First-principles data

Within PET-OMAD-S (machine-learned potential), a La_{Y} center (next to 2 Pt, 1 S and 3 Se) in Y4PtSe2S (P2/m, No. 10) (substituted fraction x = 1/16) is found to have a substitution energy of -0.01 eV.
Within HSE06, a Po_{Te} center (site 1 of 2) in W2S2SeTe (P3m1, No. 156) (substituted fraction x = 1/8) (remark: doubtful: it includes the strain energy of another functional's geometry) is found to have a substitution energy of 0.73 eV.
A Cl_{S} center (next to 1 Mo and 2 W) in a sheet of WMoS2Te2 (substituted fraction x = 1/12) was studied in r²SCAN (remark: doubtful), where its substitution energy equals 1.01 eV.
Within HSE06, a Zn_{Ta} center in baddeleyite-type TaNO (substituted fraction x = 1/8) is found to have a substitution energy of 8.12 eV.
A P_{S} center (site 6 of 6) in TaSn4S6Se4 (P3m1, No. 156) (substituted fraction x = 1/18) was studied in r²SCAN (remark: doubtful: it includes the strain energy of another functional's geometry), where its substitution energy equals 2.17 eV.
Within AM05, a Cu_{Nb} center (site 2 of 2) in NbIr (Pmma, No. 51) (substituted fraction x = 1/12) (remark: doubtful: it includes the strain energy of another functional's geometry) is found to have a substitution energy of 1.19 eV.
Within MACE-MPA-0 (machine-learned potential), an As_{Te} center in CaLaCuSe2Te (Cmcm, No. 63) (substituted fraction x = 1/6) is found to have a substitution energy of 0.47 eV.
Within MS0, a S_{O} center in La3GaO (R-3m, No. 166) (substituted fraction x = 1/7) (remark: doubtful: it includes the strain energy of another functional's geometry) is found to have a substitution energy of 3.37 eV.
A Ti_{Zr} center (site 2 of 2) in CaZr3N4 (P6_3/mmc, No. 194) (substituted fraction x = 1/18) was studied in r2SCAN+SOC (remark: doubtful: it includes the strain energy of another functional's geometry), where its substitution energy equals 0.58 eV.
Within PBEsol, a Fe_{Mn} center in MnIn2S2Se2 (Cm, No. 8) (substituted fraction x = 1/4) is found to have a substitution energy of 0.65 eV.
Within rVV10, an I_{S} center (site 5 of 10) in W4MoS10 (R3m, No. 160) (substituted fraction x = 1/30) is found to have a substitution energy of 1.89 eV.
A Mo_{Nb} center in PdNb2S6 (C2/m, No. 12) (substituted fraction x = 1/6) was studied in TM (remark: doubtful: it includes the strain energy of another functional's geometry), where its substitution energy equals 1.48 eV.
A Fe_{Mo} center (next to 4 S and 2 Se) in Mo3VS4Se4 (Imm2, No. 44) (substituted fraction x = 1/6) was studied in HSE06 (remark: doubtful: it includes the strain energy of another functional's geometry), where its substitution energy equals 2.28 eV.
A Pb_{Ag} center in chalcopyrite silver aluminium telluride (substituted fraction x = 1/8) was studied in HSE06 (remark: doubtful: it includes the strain energy of another functional's geometry), where its substitution energy equals 2.13 eV.
Within r²SCAN, Pb substituting for Sb in Mg8LaSb6 (R-3) (1 in 12) (remark: doubtful) is found to have a substitution energy of 0.71 eV.
Within PET-OMAD-S (machine-learned potential), a Zn_{In} center in Mg2Ag2In (P4/mbm, No. 127) (substituted fraction x = 1/6) is found to have a substitution energy of 0.46 eV.